DFT results

InGa$_4$P$_2$Sb$_3$ (Cm), tin substituting for antimony (next to 2 Ga and 2 In), substitution level 1/9
functional: LDA
remark: doubtful: it includes the strain energy of another functional's geometry
substitution energy: 0.42 eV

CaZnSbH (R3m), Sn substituting for Sb, 1 in 8
functional: r²SCAN
substitution energy: 1.20 eV

BaSr$_2$Mg (C2/m), silver substituting for magnesium, substitution level 1/8
functional: HSE06
remark: doubtful: it includes the strain energy of another functional's geometry
substitution energy: -0.15 eV

Zr$_2$Ru$_{12}$Si$_7$ (P-6), hafnium substituting for zirconium (18-fold site), substitution level 1/4
functional: SevenNet-l3i5 (machine-learned potential)
substitution energy: 0.16 eV